DFT results

Compound & Symmetry & Functional & Remark & Atomic volume [Å3/atom] \\
\hline
Pb2HfSnO6 & R3 & MACE-MPA-0 (machine-learned potential) & doubtful: it relaxed to a cell whose proportions differ from the given one's by over 8% & 19.4 \\